Simulation summary

MACE-MPA-0 (machine-learned potential) run on NiCo2TiSi5 (P3m1), +1.6% [11-20] uniaxial strain finished: mean atomic volume = 14 Å³/atom